DFT results

| compound | symmetry | system | functional | remark | result |
|---|---|---|---|---|---|
| amorphous phase of In-Ga-Zn-O with 1:4:1 cation stoichiometry | - | O atom (bonded to 1 In, 1 Ga and 1 Zn; 3.79 Å from the defect) at an O vacancy (charge +2; the missing O was bonded to 2 Ga and 1 Zn; nearest metals Ga at 1.9 Å, Zn at 2.1 Å, Ga at 2.6 Å, Ga at 3.4 Å and Ga at 3.4 Å) | HSE06 on r2SCAN geometries | such values missed their lab check; a learned potential made the glass; includes a lasting rearrangement of the glass; the sign means little, as η is near 1 | ¹⁷O quadrupolar coupling constant C_Q -5.52 MHz |
| monoclinic HfO2 | P21/c | Sc on Hf's site, charge +1, spin 1, about C1 symmetry, nucleus: O with 1 Sc at 2.16 Å and 2 Hf at 2.16 to 2.23 Å, with the most spin | hybrid DFT (HSE06) | a lower, rearranged state exists | isotropic hyperfine interaction with the oxygen-17 nucleus -22.5 MHz; anisotropic part b of the ¹⁷O hyperfine interaction (A∥ = a$_{iso}$ + 2b) -61.0 MHz; ¹⁷O quadrupole coupling constant -14.5 MHz; asymmetry of the EFG tensor 0.11; integrated spin magnetization in the atom's Voronoi volume 0.823 electrons; l = 0 projected spin population in the atom's PAW sphere 0.012 electrons |
| corundum (Al$_{2}$O$_{3}$) | - | Zn–Zr defect pair (Zn$_{Al}$–Zr$_{Al}$), charge +1, spin 1/2, about C1 symmetry, nucleus: Zn with 5 O at 1.88 to 2.23 Å, part of the defect, 2.41 Å from the atom with the most spin | hybrid DFT (HSE06) | the isotropic part lacks core polarization | ⁶⁷Zn principal hyperfine coupling constant (smallest in magnitude) -11.3 MHz; principal component of A(⁶⁷Zn) with the second-largest absolute value -19.4 MHz; zinc-67 hyperfine interaction along the principal axis of strongest coupling -22.2 MHz |
| 4H-SiC | - | S–C defect pair (S$_{C}$–C$_{i}$), 4H polytype, charge +1, spin 1/2, on the hexagonal site of C, about C1 symmetry, nucleus: C with 4 Si at 1.86 to 1.89 Å, 2.91 Å from the atom with the most spin | hybrid DFT (HSE06) | - | ¹³C isotropic hyperfine parameter a$_{iso}$ 22.3 MHz; dipolar ¹³C hyperfine coupling constant T (A∥ = a$_{iso}$ + 2T) 2.66 MHz; integrated spin magnetization in the atom's Voronoi volume 0.025 electrons; l = 0 projected spin population in the atom's PAW sphere 0.003 electrons; l = 1 component of the spin population in the atom's PAW sphere 0.013 electrons |
| (101)-oriented alpha-cristobalite SiO$_{2}$ with 4.9 Q3 Si-OH surface sites per nm² | - | band of the antisymmetric C-H stretch of CH3 bonded to Mo (one mode per cell) at the reacting site after the step O-MoCl4* + AlMe3 → O-MoMeCl3* + AlMe2Cl (earlier: MoCl5 binds at O-H and loses Cl as HCl), 1.6 nm² cell | rev-vdW-DF2 | such values missed their lab check in r2SCAN+rVV10; the product may have lower forms | wave number (harmonic) 3069 cm^-1 |
| reaction MoO2(acac)2* → MoO(acac)2* + O* on Mo(110) precovered with 5.7 CH3 per nm² | - | 1.75 nm² cell, acac: acetylacetonate | harmonic transition-state theory on rev-vdW-DF2 | this method missed its lab check on clean surfaces' barriers; no saddle, and the path may rise further; may be too fast, as any rise to the separated fragments isn't counted | 200 °C forward rate constant, log10(k/s⁻¹) 9.6; 300 °C forward rate constant, log10(k/s⁻¹) 10.1; 400 °C forward rate constant, log10(k/s⁻¹) 10.4; log10(reaction probability per collision from the gas) at 300 °C, site blocking by the layer ignored 0.0 |
| AlN(10$\bar{1}$0) slab, otherwise clean | - | reaction Al(CH3)2* → AlCH3* + CH3* (decomposition of an adsorbed fragment; the group's CH3 moves to a surface Al atom that is three or more bonds from its site, and its Al atom bonds to a surface N atom that is two bonds from its site) at two bonded surface atoms (Al-H and N-Al(CH3)2), 1.23 nm² cell | HSE06-D3(BJ)//r2SCAN+rVV10 | not checked against measurements | reaction energy -0.31 eV; reaction energy (to the product, at the best site found) -0.59 eV |
| N$_{2}$H$_{4}$ on Cl-precovered Ru(0001) (5.9 Cl/nm²) | - | 1.02 nm² cell | rev-vdW-DF2 | - | q$_{ads}$ (Bader) 0.27 e; ΔWF on adsorption -0.67 eV; highest-frequency harmonic mode of the adsorbate 3377 cm^-1 |
| hexagonal WS$_{2}$ | P6$_{3}$/mmc, hexagonal | 2H polytype, in tension along [2-1-10], other stresses relaxed | r2SCAN+rVV10 | the structure may change to another form before the highest stress | ΔV/V$_{0}$ at 20% tensile strain 5.3 %; ΔV/V$_{0}$ at 22.5% tensile strain 5.1 %; ΔV/V$_{0}$ at 25% tensile strain 4.5 % |
| Ta(CH$_{3}$)$_{3}$Cl$_{2}$* → Ta(CH$_{3}$)$_{2}$Cl$_{2}$* + CH$_{3}$* on Si-terminated TaSi$_{2}$(10$\bar{1}$2) with 11.8 preadsorbed Si atoms/nm² | - | 1.53 nm² cell | RPBE//rev-vdW-DF2 | the surface itself rearranges; no saddle, as the path falls straight to the products; further bonds break past the saddle; the reactant is unbound in this method, so this means little | barrier along the proposed path, relative to the adsorbed reactant 0.18 eV |
| polar orthorhombic (Pca21) Hf$_{0.75}$Zr$_{0.25}$O$_{2}$ with Sc on 6.25% of the cation sites and compensating vacancies on 1.56% of the O sites | - | stress-free, one quasi-random Hf23Zr7Sc2O63 cell, lowest unconstrained path found for polarization reversal in 32 formula units | DFT-LDA | not checked against measurements | polarization reversal barrier 48.4 meV per formula unit |
| hydroxylated monoclinic ZrO$_{2}$($\bar{1}$11) with 2.3 terminal OH, 2.3 bridging OH and 2.3 H$_{2}$O per nm², with CO adsorbed | - | coverage 0.75 per nm², intact | RPBE-D3//r2SCAN+rVV10 | not checked against measurements | electronic adsorption energy ΔE$_{ads}$, exothermic negative -0.31 eV |